compound; symmetry; case; theory; remark; result
m-HfO2; -; Zr–Cu complex (Zr(Hf)–Cu(i)), lowest-energy configuration for each charge state; DFT-HSE06; not checked against measurements; "relaxation volume (charge state +2, electron reservoir at the VBM) 7.4 Å^3; relaxation volume for q = +2, EF at the CBM 7.5 Å^3"
α-Al2O3; R-3c; Hf on Al's site next to a vacancy of O, charge -2, spin 1/2, about C1 symmetry, nucleus: Al with 3 O at 1.92 to 2.08 Å, 2.63 Å from the atom with the most spin; DD-PBE0 on HSE06 geometries; -; "²⁷Al quadrupolar coupling constant -13.0 MHz; ∫(ρ↑ − ρ↓) dV over the atom's Voronoi cell 0.157 electrons"
LaCl3 surface with (10-10) orientation; -; ligand transfer Cl* + H(Me2amd) → Me2amd* + HCl (Me2amd = N,N'-dimethylacetamidinate), which hands Me2amd to a top La atom (originally bonded to 8 Cl), 1.96 nm² surface cell; r²SCAN+rVV10; -; product-state length of the new N-La bond 2.43 Å
loss of one H atom from adsorbed RhH(CO)4 to the Rh(111) surface, leaving Rh(CO)4* and H*, at a hydrogen precoverage of 9.9 atoms per nm²; -; surface cell area 1.01 nm²; r²SCAN+rVV10//rev-vdW-DF2; "the same calculation in rev-vdW-DF2 missed its lab check on clean surfaces' barriers; the slab's lower magnetic state isn't used"; transition-state energy relative to the gas-phase reactant -3.96 eV
rutile TiO2; -; vanadium substituting for Ti, total magnetic moment 0 μB for q = +1 and 1 μB for q = 0; DFT-r2SCAN; "depends on the cell's size; the host also self-traps holes; such barriers missed their lab check, and real ones can be far lower"; hole capture barrier Eb (classical, CCD, initial charge state q = 0) 0.08 eV
Mg migration along the Σ9 (114)[1-10] symmetric tilt GB of bcc Mo; -; -; DFT-r2SCAN; "this method missed its lab check; may depend on the cell's width"; "Q ∥ [1-10] (incl. any defect formation) 3.03 eV; activation energy in the easiest direction minus the bulk value -1.28 eV; Qgb − Qv + E_seg (minimum over directions, E_seg < 0 for segregation) -2.38 eV"
aqueous cleavage of the Ge-O bond of Ge(GeH3)3-OGeH3 (a cluster model of germanium's native oxide) by H2O2 (keeping its O-O bond); -; with 3 extra water molecules treated explicitly, 1 mol L⁻¹ etchant, direct pathway involving no adduct; ωB97M-V/SMD//B3LYP-D4; "this method missed its lab check; rough, as its top isn't a saddle"; "gas-phase electronic contribution to ΔG‡ at 25 °C 117.4 kJ mol⁻¹; implicit solvation contribution to the free energy barrier at 25 °C -58.9 kJ mol⁻¹; ZPE contribution to ΔG‡ at 25 °C -4.0 kJ mol⁻¹; finite-temperature enthalpy correction to the Gibbs free energy barrier (without ZPVE) at 25 °C 0.9 kJ mol⁻¹; activation entropy term −TΔS‡ at 25 °C 52.6 kJ mol⁻¹"
H-terminated Ge(100)-(2×1) with one H per dimer atom; -; reaction Ge-H* + Hf(NEtMe)4 → Ge-NEtMe* + HfH(NEtMe)3 (ligand's swap with surface hydrogen), 1.28 nm² surface cell; r²SCAN+rVV10; -; "change in zero-point energy on adsorption, before reaction 0.01 eV; ZPE contribution to the overall reaction energy, with reactants and products both at infinite separation -0.01 eV"
amorphous InZnO_x (In/Zn = 1/2); -; In atom (bonded to 6 O at 2.08 to 2.59 Å), melt-quench model no. 4, without defects; LAK on r²SCAN geometries; "such values missed their lab check, which had only other elements; a learned potential made the glass"; ¹¹⁵In C_Q -292 MHz
H interstitial in amorphous SnO2; -; site-averaged; HISS; "a learned potential made the glass; not checked against measurements"; Em,min for one proton hop to another O, q = +1 0.66 eV
parallel bilayer of H-WTe2 on HfS2 in AbC BcB stacking; -; sites labeled bottom to top, uppercase for anions and lowercase for cations, strained to the same lattice parameter; r²SCAN+rVV10; "not checked against measurements; rough, as the gap is nearly or fully closed"; "energy relative to AbC AbA stacking 5.74 meV per unit cell; interlayer spacing d (between the facing atomic planes) 3.348 Å; potential step (top vacuum minus bottom vacuum) 268.0 mV; ω_shear (rigid layers) 12.2 cm⁻¹; interlayer breathing mode of rigid layers 26.5 cm⁻¹; sheet density of electrons donated by the lower layer to the upper layer -7.97 ×10¹² cm⁻²"
clean Ge(001)-2×1, strained by −3.0% in its plane; -; neutral N atom on Ge's site, 1.20 nm² cell; rev-vdW-DF2//r²SCAN+rVV10; "r2SCAN+rVV10 missed its lab check; includes a rearrangement of the surface; may include the trapping of the dopant's carrier"; "segregation energy from the ninth to the second atomic layer, negative if favourable -1.28 eV; ΔE(9→3) under a dimer row, negative when favorable -1.02 eV"
the gas-phase oxidative addition Rh(C2H4)2(acac) + CH3OH → RhH(C2H4)2(CH3O)(acac); -; acac: acetylacetonate; PBE0-D3(BJ)//ωB97X-D3(BJ); the same calculation in ωB97M-V missed its lab check on transition metals' reaction enthalpies; H(products) − H(reactants) at 298 K 100.0 kJ mol⁻¹
gas-phase reaction of Pt(CH3)2(cod) with Si2Cl6 giving Pt(SiCl3)(CH3)(cod) and SiCl3CH3; -; cod: 1,5-cyclooctadiene; ωB97X-D3(BJ); -; "singlet TS entropy with respect to the isolated reactants (step 2 of 2, 298 K, 1 bar) -223.2 J/(mol K); ZPE(TS) − ΣZPE(separated reactants) for step 2 of 2 on the singlet path 9.5 kJ mol⁻¹"
gaseous SiH2(N(CH3)2)(NH2); -; -; ωB97X-D3(BJ); -; net dipole moment 0.89 D
Al2Cu; I4/mcm; Mg randomly substituted for Al, 9% of Al sites, equivalent to 6.2 per 100 total lattice sites; DFT-PBEsol; -; density of states at the Fermi level 0.35 states/(eV atom)
bare Si(100), with buckled dimers (p(2×2)); -; "band of the Hf-N stretch of N bonded to two C and Hf (mixed with the rock of CH3 bonded to N; symmetric N-C stretch of CH3 bonded to N; the higher in wavenumber of 2 such; one mode per cell) at the reacting site after the step HfCp(NMe2)3 → Hf(C5H5)(NMe2)2* + NMe2*, 1.2 nm² cell"; rev-vdW-DF2; the product may have lower forms; average bond length for the stretching mode 2.032 Å
SiH(SiH3)(OH)-SiH3 + OH⁻ + N(CH3)4⁺ (aqueous Si–Si cleavage, Si cluster model); -; 3 additional explicit water molecules, 1 M preassociated etchant, associative pathway; r²SCAN-D4/SMD//B3LYP-D4; "this method missed its lab check; the change with temperature is unreliable"; base-10 logarithm of the per-bond Eyring rate in s⁻¹ at 80 °C and a pre-associated etchant concentration of 1 mol L⁻¹ 4.6
the gas-phase dissociation Ti(NMe2)(OH)2⁺ → Ti(OH)2 + NMe2⁺ (rearranged); -; -; ωB97M-V//ωB97X-D3(BJ); not checked against measurements; E_diss at 0 K 2.58 eV
thermal ALD of Pt on Pt(111) from Pt(CH2CHCH2)2, then HI, then H2; -; doses: 10 Pa for 2 s then 100 Pa for 10 s then 100 Pa for 10 s, with 5 s purges; a mean-field microkinetic model on RPBE//rev-vdW-DF2 (worse than guessing on published processes); "this model missed its lab check; the precursor already loosens a ligand as it lands; the model has no sink for the precursor's carbon, so any that stays limits growth; self-limited growth"; net growth per cycle of platinum at a deposition temperature of 100 °C 2.5 atoms/nm²
interstitial H in amorphous In-Hf oxide (In:Hf = 5:1); -; 155-atom sample no. 4; DFT-HSE06; "a learned potential made the glass; not checked against measurements; the RPA puts such levels lower in energy"; "charge transition level ε(+1/-1) below the CBM using the lowest-energy site of each charge state (-1 state restricted to the hydride) -0.97 eV; EC − ε(+1/-1) with each charge state at its lowest-energy site -0.20 eV"
hexagonal GaN; -; Re substituting for Ga (ReGa), charge +2, spin 1, about C3v symmetry, nucleus: Ga with 4 N at 1.93 to 2.03 Å, 3.27 Å from the atom with the most spin, mean of 3 alike; DD-PBE0 on HSE06 geometries; -; "⁶⁹Ga nuclear quadrupole coupling eQV_zz/h 26.5 MHz; ∫(ρ↑ − ρ↓) dV over the atom's Voronoi cell 0.014 electrons"
amorphous GaZnO_x (Ga/Zn = 2/1); -; "O atom (of a hydroxyl; neighbours Ga at 1.93 Å (which has 5 O), Zn at 2.18 Å (5 O), Zn at 2.24 Å (5 O); H at 0.971 Å; 0.97 Å from the defect) at interstitial H (charge +1; as a hydroxyl; nearest metals Ga at 2.3 Å, Zn at 2.6 Å, Zn at 2.6 Å, Ga at 3.0 Å and Zn at 3.3 Å), 1 eV line broadening, absolute energy scale set by the measured peak of ZnO"; r²SCAN with a full core hole; "such values missed their lab check; a learned potential made the glass"; "leading-edge position of the O K-edge XAS at σ_abs = 0.25 Mb 534.00 eV; intensity-weighted mean energy of the O K-edge absorption (528–548 eV) 539.39 eV; X-ray absorption peak energy Ep (O K edge, 1st of 3 peaks) 535.8 eV; E_peak (O K-edge XAS, 2nd of 3 peaks) 539.5 eV; O K-edge XANES peak position (peak 3 of 3) 542.0 eV"
amorphous mixed oxide of indium, gallium and zinc in the atomic proportions 3:1:1; -; O atom (of those within 4 Å) whose 1s level changes most at an O vacancy (charge 0); r²SCAN with half a core hole; "such values missed their lab check; a learned potential made the glass; some sites may ionize in a larger cell; some sites aren't minima in HSE06; some sites include a lasting rearrangement of the glass"; "O K-edge XAS onset shift versus the same atom in the defect-free cell, averaged over 6 sites with 3 In neighbours -0.53 eV; chemical shift of the O K-edge NEXAFS onset from the same atom's defect-free value, mean across the 4 sites with 3 In and 1 Ga in the first coordination shell -0.43 eV; mean change in the O K-edge absorption threshold of each atom on introducing the defect, over the 3 O atoms bonded to 1 In, 1 Ga and 2 Zn -0.54 eV; O K-edge XAS center-of-mass shift vs. the same atom with no defect (avg. of 31 sites) -0.17 eV; O K-edge XANES centroid shift vs. the same atom without the defect (min of 31 sites) -0.70 eV; change in centroid energy of an atom's O K-edge absorption on introducing the defect, highest of 31 sites 0.26 eV"